Q: What does SCAN give for Sn2ZrS3Te3 [P3m1] (remark: doubtful: it includes the strain energy of another functional's geometry)?
A: The enthalpy of formation is -0.58 eV atom⁻¹.

Q: What does rev-vdW-DF2 give for Sn3SiC4 [P-6m2]?
A: The enthalpy of formation is 1.12 eV atom⁻¹.